formula	symmetry	method	result
orthorhombic Y₂Pt₂Ga	#71	r2SCAN	Y 4d electron count per atom (filled states) 2.0; band center ε_4d − EF of occupied Y states -2.80 eV; Pt 5d electron count per atom (filled states) 8.9; band center ε_5d − EF of occupied Pt states -3.85 eV; Ga 4s electron count per atom (filled states) 1.2; band center ε_4s − EF of occupied Ga states -6.99 eV
monoclinic CsIn₅S₈	#12	r2SCAN	Cs 5p electron count per atom (filled states) 6.0; mean energy of the filled cesium 5p states measured from the valence band edge -7.54 eV; In 5s electron count per atom (filled states) 0.9; mean energy of the filled indium 5s states measured from the valence band edge -5.50 eV; In 5p electron count per atom (filled states) 1.5; S 3p electron count per atom (filled states) 4.7
hexagonal LaMgSn	#194	r2SCAN	Sn 5p electron count per atom (filled states) 3.5; band center ε_5p − EF of occupied Sn states -1.99 eV
rhombohedral Tl₂BaMo₂O₈	#166	r2SCAN	Tl 6s electron count per atom (filled states) 1.8; mean energy of the filled thallium 6s states measured from the valence band edge -2.35 eV; Tl 6p electron count per atom (filled states) 0.5; mean energy of the filled thallium 6p states measured from the valence band edge -3.22 eV; Ba 5p electron count per atom (filled states) 5.9; mean energy of the filled barium 5p states measured from the valence band edge -10.69 eV
monoclinic Rb₄SnO₃	#9	r²SCAN+rVV10	Rb 4p electron count per atom (filled states) 5.9; mean energy of the filled rubidium 4p states measured from the valence band edge -11.28 eV; Sn 5s electron count per atom (filled states) 1.2; mean energy of the filled tin 5s states measured from the valence band edge -5.02 eV; Sn 5p electron count per atom (filled states) 1.6; mean energy of the filled tin 5p states measured from the valence band edge -2.23 eV
cubic Y₄RhIn	#216	r2SCAN	In 5p electron count per atom (filled states) 2.4; band center ε_5p − EF of occupied In states -2.08 eV
monoclinic C₈H₇KO₂S	#14	r²SCAN+rVV10	K 3p electron count per atom (filled states) 6.0; mean energy of the filled potassium 3p states measured from the valence band edge -12.45 eV; H 1s electron count per atom (filled states) 0.7; mean energy of the filled hydrogen 1s states measured from the valence band edge -5.86 eV; C 2p electron count per atom (filled states) 2.7; mean energy of the filled carbon 2p states measured from the valence band edge -5.25 eV
hexagonal Ni₂ZrSi	#194	r2SCAN	Ni 3d electron count per atom (filled states) 8.8; band center ε_3d − EF of occupied Ni states -2.58 eV; Zr 4d electron count per atom (filled states) 3.1; band center ε_4d − EF of occupied Zr states -2.81 eV; Si 3p electron count per atom (filled states) 3.2; band center ε_3p − EF of occupied Si states -3.98 eV
cubic NiPdAgIn	#216	r2SCAN	Ni 3d electron count per atom (filled states) 9.0; band center ε_3d − EF of occupied Ni states -1.24 eV; Pd 4d electron count per atom (filled states) 9.4; band center ε_4d − EF of occupied Pd states -3.08 eV; Ag 4d electron count per atom (filled states) 9.8; band center ε_4d − EF of occupied Ag states -4.92 eV
monoclinic Sc₆SnSe₃S₂	#12	r2SCAN	Se 4p electron count per atom (filled states) 4.8; band center ε_4p − EF of occupied Se states -4.83 eV; S 3p electron count per atom (filled states) 4.7; band center ε_3p − EF of occupied S states -5.68 eV
triclinic C₂₂H₁₆F₆N₄O₈S₂U	#2	r²SCAN+rVV10	U 5f electron count per atom (filled states) 2.7; mean energy of the filled uranium 5f states measured from the valence band edge -2.11 eV; C 2p electron count per atom (filled states) 2.7; mean energy of the filled carbon 2p states measured from the valence band edge -4.99 eV; O 2p electron count per atom (filled states) 4.7; mean energy of the filled oxygen 2p states measured from the valence band edge -3.22 eV
orthorhombic K₂CrS₄	#62	r²SCAN+rVV10	K 3p electron count per atom (filled states) 6.0; mean energy of the filled potassium 3p states measured from the valence band edge -13.05 eV; Cr 3d electron count per atom (filled states) 5.0; mean energy of the filled chromium 3d states measured from the valence band edge -3.06 eV; S 3p electron count per atom (filled states) 4.6; mean energy of the filled sulfur 3p states measured from the valence band edge -2.18 eV